Calculations on the band of the torsion of OH bonded to Hf (one mode per cell) at the reacting site after the step Hf-O-H* + SiH3(NiPr2) → Hf-O-SiH3* + HNiPr2 (earlier: HfCl4 binds at O-H and loses Cl as HCl, then H2O replaces the grafted group's Cl with OH, releasing HCl (three times)) on (101)-oriented alpha-cristobalite SiO2 with 4.9 Q3 Si-OH surface sites per nm² (1.6 nm² cell) with DFT-PBEsol (remark: not checked against measurements; the product may have lower forms; less sure, as it couples to atoms that were held; rough, from few k-points) yield an infrared intensity (per cell, summed over both in-plane directions) of 11 km/mol.

With DFT-PBEsol, we obtain for the band of the antisymmetric Si-H stretch of SiH3 bonded to Ge (one mode per cell) at the reacting site after the step SiH4(g) → SiH3* + H* (at two bonded surface atoms (bare Ge and bare Ge)) on otherwise H-covered Si(110) (1.3 nm² cell) (remark: not checked against measurements; the product may have lower forms) an infrared intensity (per cell, field normal to the surface) of 0.1 km/mol.

Calculations on the band of the bend of OH bonded to two Al (the 4th highest in wavenumber of 5 such; one mode per cell) at the reacting site after the step O-H* + MoCl5 → O-MoCl4* + HCl on hydroxylated α-Al2O3(0001) surface with 15.3 bridging OH groups per nm² (1.4 nm² cell) with rev-vdW-DF2 (remark: not checked against measurements; the product may have lower forms) yield an infrared intensity (per cell, field normal to the surface) of 20 km/mol.

With rev-vdW-DF2, we obtain for the band of the antisymmetric N-H stretch of NH2 bonded to Si (one mode per cell) at the reacting site before the step N-MoF5* + N2H4 → N-MoF4(NHNH2)* + HF (earlier: MoF6 binds at N-H and loses F as HF; one surface proton had also moved) on (0001) surface of β-Si3N4 bearing 6.0 NH2 and 6.0 NH per square nanometer (1.5 nm² cell) (remark: not checked against measurements) an infrared intensity (per cell, field normal to the surface) of 0.7 km/mol.

Calculations on the band of the antisymmetric C-H stretch of CH3 bonded to N (the 3rd highest in wavenumber of 3 such; 4 modes per cell) at the reacting site after the step O-H* + Hf(NEtMe)4 → O-Hf(NEtMe)3* + HNEtMe on Ge(100)-(2×1) surface made up of H–Ge–Ge–OH dimers with all OH groups on one side of the row (1.3 nm² cell) with r2SCAN+rVV10 (remark: not checked against measurements; this method's intensities are noisy on Si and Ge, and weak ones by twofold or more; the product may have lower forms) yield an infrared intensity (per cell, field normal to the surface) of 25 km/mol.

Calculations on the band of the bend of OH bonded to two Hf (the 2nd highest in wavenumber of 5 such; 2 modes per cell) on a-HfO2 (6.7 OH/nm²) (1.2 nm² cell) with r2SCAN+rVV10 (remark: not checked against measurements; one small patch, and a learned potential made the glass) yield an infrared intensity (per cell, field normal to the surface) of 15 km/mol.